Crystal; Space group; Case; Method; Remark; Result; experimental value
VTaCSe2; P3m1; -; rVV10; -; incompressibility 69 GPa; -
Mg2YSnN; P4/mmm; neutral Y vacancy (V_Y), 30-atom supercell, referenced to the pure elements; r2SCAN meta-GGA; -; formation energy 4.69 eV; -
CaLa2CBi; P4/mmm; neutral Bi vacancy, 30-atom cell, from the pure elements; SOGGA; doubtful: it includes the strain energy of another functional's geometry; formation energy 4.22 eV; -
Au8Sb; I4/mmm; -; optB88-vdW; doubtful: it includes the strain energy of another functional's geometry; ΔH_f 0.08 eV per atom; -
B11 TiAu; -; Na incorporated on the Ti sublattice (Na_Ti), Na doping level: 25%; MS-B86bl; -; electronic density of states near the Fermi level (within about 0.4 eV) 1.024 states/eV per atom; -
Sc4Ag2ZnGa(11-20) surface; R-3m; 4.7 Å thick film; HISS; doubtful: it includes the strain energy of another functional's geometry; γ_surf 1.38 J/m2; -
Nb2Ru6B; Fm-3m; W substituting for Nb, 1 in 8; HSE06 hybrid DFT; doubtful: the average over energy may be far from the value at the Fermi level itself, and can even change the other way; electronic density of states near the Fermi level (within about 0.4 eV) 0.360 states/eV per atom; -
Y4As3Te; P63/mmc; I incorporated on the Te sublattice (I_Te), on 1 of 6 sublattice sites; r²SCAN+SOC; doubtful: it includes the strain energy of another functional's geometry; substitution energy E_sub 1.06 eV; -
NiP2; Pnnm; Cu incorporated on the Ni sublattice (Cu_Ni), on 1 of 8 sublattice sites; r2SCAN meta-GGA; -; electronic density of states near the Fermi level (within about 0.4 eV) 0.271 states/eV per atom; -
fluorite CaF2; -; -; r²SCAN+rVV10; -; "onset energy of strong light absorption (abs. coeff. 10/μm) 8.806 eV; optical reflectivity at a wavelength of 589 nm 3.723 %; refractive index n (λ = 589 nm) 1.478; extinction coefficient κ (λ = 589 nm) 0.000; refractive index n (λ = 193 nm) 1.590; extinction coefficient κ (λ = 193 nm) 0.000"; refractive index = 1.4 (at 4000 nm)
Co13Pd; Cm; neutral Co vacancy (site 1 of 13), 42-atom cell; DFT (PBEsol); -; "electronic density of states near the Fermi level (within about 0.4 eV) 0.992 states/eV per atom; spin polarization around the Fermi energy -55.58 %; total magnetic moment per cell 62.92 μB; largest atomic spin magnetic moment 1.768 μB"; -
CaPd4In2(101) surface; I4/mcm; 11.6 Å thick film; HISS; -; electronic density of states near the Fermi level (within about 0.2 eV) 0.339 states/eV per atom; -
Pb4SnSe5(100) surface; C2/m; 12.4 Å thick film; HSE06 hybrid DFT; -; electron affinity 3.61 eV; -
ZnSnPSb; Cc; (010) surface, 8.4 Å film; vdW-DF-C09; -; electron affinity 4.32 eV; -
KCNSe; P21/c; (010) surface, 7.5 Å film; DFT-LDA; -; electron affinity 2.12 eV; -
Ta3MoSi2; Fmm2; neutral interstitial H atom (H_i), 36-atom supercell, referenced to the pure elements; PET-OMat-S (machine-learned potential); -; formation energy -0.33 eV; -
MnFe5Sn2; Amm2; -; r2SCAN meta-GGA; doubtful: it includes the strain energy of another functional's geometry; mixing energy relative to Mn3Sn and Fe3Sn in the P63/mmc structure -17.30 meV atom⁻¹; -
Sc6Al2N; Fm-3m; -; N12; -; volume 19.0 Å³/atom; -
Ir5Rh4(001) surface; Immm; 22.8 Å thick film; HSE06 hybrid DFT; -; electronic density of states near the Fermi level (within about 0.2 eV) 0.873 states/eV per atom; -
FeSn2; Fmmm; -; r2SCAN meta-GGA; -; "electronic density of states near the Fermi level (within about 0.4 eV) 0.407 states/eV per atom; largest atomic spin magnetic moment 2.512 μB"; FeSn2 (tetragonal, I4/mcm): ordered moment = 1.6 μB (for Fe, neutron diffraction)
SrW2O6; C2/m; -; r²SCAN+rVV10; -; ΔH_f -2.59 eV per atom; -
Ni5CuAl4(110) surface; P4/mmm; 8.1 Å thick film; optPBE-vdW; -; work function φ 4.86 eV; -
Sc8AsP5S2; Immm; -; r2SCAN meta-GGA; -; "mass per unit volume 3.622 g/cm³; mean nearest-neighbour distance 2.643 Å; a-axis lattice constant 7.513 Å; lattice constant b 7.513 Å; unit cell dimension c 10.62 Å; mean separation ⟨d⟩ between arsenic and its 6 closest neighbors 2.660 Å"; -
Hf3TiC4; Pmmm; neutral Ti-on-Hf antisite (Ti_Hf) (site 2 of 2), 32-atom supercell, referenced to the pure elements; DFT (PBEsol); -; formation energy 0.43 eV; -